Simulation summary

Formula  Symmetry  System  Functional  Result
Pt2TiGe  Imm2  no spin  r²SCAN  calculated band gap 0.00 eV
As4Cs6W  P-43m  -  r²SCAN  atomic volume 52.8 Å³/atom
FPb  R-3m  -  r2SCAN+rVV10  volumetric mass density 9.64 g cm⁻³; E_hull (compound itself excluded from the hull) 527 meV per atom; crystal binding energy relative to isolated atoms 3.41 eV/atom; density of states at the Fermi level 0.58 per eV per atom
FeMnSe2  I-42d  -  r²SCAN  shear modulus of elasticity 16 GPa; elastic modulus 44 GPa